DFT results

| Formula | Symmetry | Theory | Result |
|---|---|---|---|
| BiInAu | P6_3mc | PET-OMat-S (machine-learned potential) | C44 9.26 GPa; Poisson's ratio (Hill) 0.398; v_L (polycrystal) 2.511 km/s; polycrystalline transverse sound velocity 1.036 km/s; Θ_D (elastic) 115.3 K |
| AlZnAu2La | I-4m2 | PET-OMAD-S (machine-learned potential) | C44 30.57 GPa; Poisson's ratio (Hill) 0.439 |